At the r²SCAN+U level, CuAs2O6 (space group C2/m) shows an absolute value of eQV_zz/h at the arsenic nucleus of 23.2 MHz and a highest NQR transition frequency for As of 12.3 MHz.
At the HSE06 level, RbCaInCl4 (space group I4mm) shows a calculated E$_{g}$^dir of 4.46 eV and a bandgap calculated with spin–orbit coupling (SOC) of 4.42 eV.
At the r2SCAN level, Nb10Si6B (space group P-31m) shows a 4d-projected electron count per Nb site in the occupied bands of 4.3, an occupied Nb 4d band center relative to the Fermi level of -2.76 eV, a 3p-projected electron count per Si site in the occupied bands of 2.8, an occupied Si 3p band center relative to the Fermi level of -3.69 eV, a 2p-projected electron count per B site in the occupied bands of 2.4 and an occupied B 2p band center relative to the Fermi level of -3.11 eV.
According to HSE06, LiScP2O7 (space group P21) has a calculated E$_{g}$^dir of 7.18 eV and a bandgap calculated with spin–orbit coupling (SOC) of 7.05 eV.
At the r2SCAN level, Y$_{2}$Pt$_{4}$ZnSi$_{3}$ (space group P$\bar{4}$m2) shows a DOS at the Fermi level of 0.44 per eV per atom.
At the r2SCAN level, Sr$_{2}$Au (space group Pnma) shows an average partial charge on strontium by Bader partitioning of 1.18 e and an average partial charge on gold by Bader partitioning of -2.36 e.
At the r2SCAN level, HfTiCo₂Ir₂Zn₂ (space group P4̄m2, no. 115) shows an average partial charge on hafnium by Bader partitioning of 1.67 e, an average partial charge on titanium by Bader partitioning of 1.51 e, an average partial charge on cobalt by Bader partitioning of -0.26 e, an average partial charge on iridium by Bader partitioning of -1.61 e and an average partial charge on zinc by Bader partitioning of 0.27 e.
At the HSE06 level, CuScSe$_{2}$ (space group C2/m) shows a calculated E$_{gap}$ of 1.39 eV.
At the r2SCAN level, HfZrZn$_{2}$ (space group Fm$\bar{3}$m) shows an average partial charge on hafnium by Bader partitioning of 1.04 e, an average partial charge on zirconium by Bader partitioning of 1.11 e and an average partial charge on zinc by Bader partitioning of -1.08 e.
According to r2SCAN, La$_{2}$Rh$_{5}$SnB$_{2}$ (space group P4/mbm) has an ε$_{2}$^inter(3 eV) of 15 and an ε$_{2}$^inter(5 eV) of 14.
At the r2SCAN level, Ca$_{3}$Y$_{3}$Pt$_{4}$ (space group Amm2) shows an average partial charge on calcium by Bader partitioning of 1.21 e, an average partial charge on yttrium by Bader partitioning of 1.60 e and an average partial charge on platinum by Bader partitioning of -2.11 e.
According to r2SCAN, Sc2CoCuC (space group P4/mmm) has a DOS at the Fermi level of 0.30 per eV per atom.
At the r²SCAN+rVV10 level, C$_{7}$H$_{5}$IO (space group P2$_{1}$/c) shows a ΔE$_{f}$ of -0.06 eV atom⁻¹.
According to r2SCAN, CsKGa$_{2}$H$_{8}$ (space group R$\bar{3}$) has an absolute value of eQV_zz/h at the potassium nucleus of 0.423 MHz, a highest NQR transition frequency for K of 0.212 MHz, an electric field gradient V$_{zz}$ at Ga of 0.95 ×10²¹ V/m², an asymmetry parameter of the electric field gradient at Ga of 0.00, an absolute value of eQV_zz/h at the gallium nucleus of 3.94 MHz and a highest NQR transition frequency for Ga of 1.97 MHz.
At the r²SCAN+rVV10 shifted to the HSE06 gap level, BiAsS$_{3}$ (space group Pnma) shows a refractive index in the long-wavelength limit of 3.25, an ε$_{∞}$ of 10.6, a refractive index n (λ = 589 nm) of 4.22, a birefringence Δn at long wavelengths of 0.051, a birefringence (λ = 589 nm) of 0.564 and a direct optical absorption onset E$_{onset}$ at 1 μm⁻¹ of 1.69 eV.
At the r²SCAN+rVV10 level, CsK$_{2}$AsS$_{4}$ (space group I$\bar{4}$2m) shows a volume per atom of 32.7 Å^3/atom.
According to r2SCAN, Na$_{3}$Y$_{3}$PdO$_{8}$ (space group R$\bar{3}$m) has an average QTAIM atomic volume of Na of 8.4 Å^3, an average QTAIM atomic volume of Y of 12.7 Å^3, an average QTAIM atomic volume of Pd of 11.8 Å^3 and an average QTAIM atomic volume of O of 16.5 Å^3.
According to r2SCAN, Nb$_{2}$Ni$_{2}$Au (space group P4/mbm) has an optical reflectivity R at 450 nm of 56 %, an optical reflectivity R at 550 nm of 55 %, an optical reflectivity R at 633 nm of 53 % and an optical reflectivity R at 650 nm of 54 %.
According to r²SCAN+rVV10, Ca$_{2}$InBi$_{2}$ (space group P6$_{3}$/mmc) has an average QTAIM atomic volume of Ca of 16.4 Å^3, an average QTAIM atomic volume of In of 28.4 Å^3 and an average QTAIM atomic volume of Bi of 47.5 Å^3.
According to r2SCAN, Y3Ag2Sn4 (space group C2/m) has a volume per atom of 24.9 Å^3/atom.
According to r2SCAN, Th3Ge2 (space group P4/mbm) has an average partial charge on thorium by Bader partitioning of 1.02 e and an average partial charge on germanium by Bader partitioning of -1.53 e.
According to r²SCAN+U, Li$_{2}$FeGaO$_{4}$ (space group P2/m) has an average QTAIM atomic volume of Li of 3.0 Å^3, an average QTAIM atomic volume of Fe of 7.4 Å^3, an average QTAIM atomic volume of Ga of 6.9 Å^3 and an average QTAIM atomic volume of O of 12.9 Å^3.
According to r²SCAN+U, h-HoMnO$_{3}$ has a N$_{V}$ (300 K) of 3.3e+20 cm⁻³, an energy separation to the next valence band of the same spin of 0.00 eV and an energy offset to the valence-band maximum of the other spin channel of 0.47 eV.
At the r²SCAN+rVV10 level, La$_{6}$AsSe$_{5}$ (space group C2/m) shows an average imaginary part of the interband relative permittivity (800–2500 nm) of 1.8.
At the r2SCAN level, Gd$_{2}$TiO$_{5}$ (space group P2$_{1}$/c) shows an elastic constant C$_{11}$ of 175 GPa, an elastic constant C$_{12}$ of 126 GPa, an elastic constant C$_{13}$ of 47.2 GPa, an elastic constant C$_{22}$ of 251 GPa, an elastic constant C$_{23}$ of 81.6 GPa and an elastic constant C$_{33}$ of 160 GPa.
According to r²SCAN+rVV10, Cs$_{2}$NaNbBr$_{6}$ (space group Fm$\bar{3}$m) has an energy separation to the next valence band of the same spin of 0.01 eV.
According to r2SCAN, Fe2Ni2Ir (space group C2/m) (remark: metallic, and in good metals electrons carry most of the heat) has a B/G of 2.86, a speed of longitudinal sound waves of 5.23 km/s, a speed of sound (transverse waves) of 2.55 km/s, an average sound velocity of 2.87 km/s, a Debye characteristic temperature of 372 K and a κ$_{min}$ of 1.1 W/m-K.
According to r²SCAN+rVV10, NaUCl$_{6}$ (space group C2/m) has an average partial charge on sodium by Bader partitioning of 0.89 e, an average partial charge on uranium by Bader partitioning of 2.51 e and an average partial charge on chlorine by Bader partitioning of -0.57 e.
At the r²SCAN+rVV10 level, Rb2PbHfTe4 (space group P2/m) shows an n-type DOS effective mass of 1.9 m₀, a conduction band effective density of states N$_{c}$ at room temperature of 6.4e+19 cm⁻³, an energy separation to the next conduction band of 0.99 eV, a hole effective mass m$_{h}$* of 0.47 m₀, an effective hole mass for density of states calculations of 0.64 m₀ and a N$_{V}$ (300 K) of 1.3e+19 cm⁻³.
At the r²SCAN+rVV10 level, SrPoS3 (space group Pna21) shows a calculated spin-orbit-corrected direct band-gap energy of 0.45 eV.
According to r²SCAN+U, BaTi10O20 (space group P-1) has a 5p-projected electron count per Ba site in the occupied bands of 5.9, a centre of gravity of the occupied Ba 5p states with respect to the top of the valence band of -13.45 eV, a 3d-projected electron count per Ti site in the occupied bands of 1.9, a centre of gravity of the occupied Ti 3d states with respect to the top of the valence band of -5.58 eV, a 2p-projected electron count per O site in the occupied bands of 4.9 and a centre of gravity of the occupied O 2p states with respect to the top of the valence band of -4.98 eV.
At the r²SCAN+rVV10 shifted to the HSE06 gap level, Ba$_{2}$GeAsN (space group P2$_{1}$/m) shows a refractive index in the long-wavelength limit of 3.36, an ε$_{∞}$ of 11.3, a refractive index n (λ = 589 nm) of 3.38, a birefringence Δn at long wavelengths of 0.912, a birefringence (λ = 589 nm) of 0.735 and a direct optical absorption onset E$_{onset}$ at 1 μm⁻¹ of 0.76 eV.